Au₅Cd₈ [I4̄3m], neutral Au vacancy (12-fold site), 26 atoms per supercell; r2SCAN+D3(BJ) (remark: doubtful); density of states N(E) averaged over approximately E_F ± 0.4 eV 0.277 states/eV per atom
Zr₃Cu₂Pd₂Si₂ [Amm2]; WC; density of states N(E) averaged over approximately E_F ± 0.4 eV 0.472 states/eV per atom